Simulation summary

Task: estimate the AM05 result for a (111)-oriented film of Ni₃Fe (thickness: approx. 8 Å) (remark: doubtful).
Answer: spin polarisation of the electronic states near the Fermi level -66.37 %

Q: What does GGA-PBE give for NiFe (112̄0) (P6̄m2, no. 187) (7.4 Å slab) (remark: doubtful)?
A: The spin polarisation of the electronic states near the Fermi level is -70.51 %.